First-principles data

Au2SbCuIn2 (space group P-4m2) by r2SCAN+SOC -> mean atomic volume 22.3 Å3/atom
hexagonal Zn6SeS5 (space group P-62m) by WC (remark: doubtful: the gap is so narrow that the bands may be crossed or inverted) -> theoretical bandgap 0.13 eV
monoclinic HgSnS (space group P2_1/m) by HSE06 -> theoretical bandgap 0.00 eV
trigonal Li3LaSb2 (space group P-3m1), fixed Li3LaBi2 cell by HSE06 (remark: without LO-TO splitting) -> highest phonon wavenumber at q = 0 (without LO–TO splitting) 345 1/cm
LuPd2Sn (space group Fm-3m), +0.75% shear strain between [001] and [110] by HSE06 -> min. optical phonon freq. at Γ (imag. as negative) 66.45 1/cm
trirutile zinc tantalate, [001] axis strained uniaxially by -3% by DD-r2SCANH -> theoretical bandgap 5.06 eV [experiment: unstrained ZnTa2O6 (Pbcn): band gap 4.36 eV]
Cs2KI3 (space group P-3m1) by HSE06 -> crystal density 3.466 g cm⁻³, mean nearest-neighbor separation 3.761 Å, cell parameter a 5.357 Å, unit-cell edge length c 13.22 Å, I-site bond length averaged over the 6 nearest neighbours 3.800 Å
monoclinic ordered In0.625Al0.375As (space group Cm) by PBEsol -> formation energy -0.27 eV/atom
rhombohedral ordered Ga0.4Sc0.6N (space group R3m) by MACE-MPA-0 (machine-learned potential) (remark: without LO-TO splitting) -> highest phonon wavenumber at q = 0 (without LO–TO splitting) 640 1/cm
α-PbO2-type tin(IV) oxide, [010]–[100] shear strain: +1.8% by rigid-ion Morse (force field) -> E_strain 1.635 meV per atom, shearing stress (τ) 2.437 GPa
BaSnS2 (space group Pm) by PBEsol -> min. optical phonon freq. at Γ (imag. as negative) 63.73 1/cm
orthorhombic LiNO2 (space group Amm2) by HSE06 (remark: doubtful: it relaxed to a cell whose proportions differ from the given one's by over 8%) -> formation energy -0.81 eV/atom [experiment: LiNO2 (phase not stated): formation enthalpy -0.9649 eV/atom (298 K)]